First-principles data

Compound & Space group & Theory & Result \\
\hline
AlGa$_3$O$_6$ & Pc, no. 7 & DFT-r2SCAN & average distance d$_{avg}$ from Ga to the 6 nearest atoms 2.008 Å; average distance d$_{avg}$ from Al to the 6 nearest atoms 1.927 Å \\
Tl$_3$GaO$_4$Cl$_4$ & Fmm2, no. 42 & r²SCAN+D3(BJ) & average distance d$_{avg}$ from Ga to the 6 nearest atoms 2.149 Å \\
Y$_2$AlGaO$_6$ & P2$_1$/c, no. 14 & DFT-HSE06 & average distance d$_{avg}$ from Ga to the 6 nearest atoms 1.985 Å; average distance d$_{avg}$ from Al to the 6 nearest atoms 1.914 Å \\
Sc$_2$InGa$_2$N$_5$ & C2/m, no. 12 & DFT-r2SCAN & average distance d$_{avg}$ from Ga to the 6 nearest atoms 2.173 Å \\
AlGaV$_2$O$_8$ & C2/m, no. 12 & DFT-r2SCAN & average distance d$_{avg}$ from Ga to the 6 nearest atoms 1.988 Å; average distance d$_{avg}$ from Al to the 6 nearest atoms 1.913 Å \\